At the r2SCAN meta-GGA level, AgNpTiO6 in P-31c, no. 163 shows a ΔE_hull of 74 meV per atom, a cohesive energy (E_coh) of 5.61 eV/atom, a volumetric mass density of 6.75 g/cc and an energy of formation including the spin-orbit interaction of -2.438 eV/atom. At the r2SCAN meta-GGA level, mückeite (BiCuNiS3) shows a nearest-neighbour bond length d(Ni–S) of 2.22 Å, a nearest-neighbour bond length d(Cu–S) of 2.26 Å and a nearest-neighbour bond length d(Bi–S) of 2.63 Å. According to r2SCAN meta-GGA, Cs2RuCl2F4 in Fmmm, no. 69 has an effective mass of holes in the a direction of 5.5 m_e and a hole eff. mass (c direction) of 5.7 m_e. At the r2SCAN meta-GGA level, BaMgIn2Sn in Imm2 shows a real part of the dielectric function at 633 nm of 6.2 and an imaginary part of the relative permittivity at 633 nm of 25. At the r²SCAN+U+rVV10 level, KCoFe2Cl8 in P1, no. 1 shows a volume per atom of 25.5 Å³/atom. At the r²SCAN+rVV10 level, Ag2PbAuCl6 in P-1, no. 2 shows an effective mass of electrons at an angle of 17° to [10−1] of 5.1 m_e, an effective mass of electrons at an angle of 5° to the crystallographic b axis of 8.4 m_e and an electron effective mass at 23° from the normal to the ab plane of 40 m_e. At the HSE06 hybrid DFT level, Ag4ScF7 in C2/m, no. 12 shows a calculated energy gap of 2.66 eV. At the r²SCAN+SOC level, MgIn2(BO3)2 in P-1, no. 2 shows a magnitude of the valence-band spin splitting of 0.00 meV, a spin-splitting coefficient α_VB of 0.00 eV Å, a spin-orbit-induced spin splitting in the conduction band of 0.00 meV and a spin-splitting strength α in the conduction band of 0.00 eV Å. According to r2SCAN meta-GGA, SnTe3O8 in Ia-3, no. 206 has an elastic tensor component C11 of 101 GPa, an elastic tensor component C12 of -1.2 GPa and an elastic tensor component C44 of 31.4 GPa. At the r²SCAN+rVV10 level, BiZrCl2 in P-1, no. 2 shows a hole eff. mass (2° from a) of 0.38 m_e, an effective hole mass at 3 degrees from the direction perpendicular to the a–c plane of 2.2 m_e and an effective hole mass along a direction tilted 11° from the c axis of 7.2 m_e. According to r2SCAN meta-GGA, NiCuBi in P4/nmm, no. 129 has an enthalpy of formation of 0.10 eV/atom. At the HSE06 hybrid DFT level, C10H16Br2N2Ni in P-1, no. 2 shows a calculated energy gap of 3.84 eV.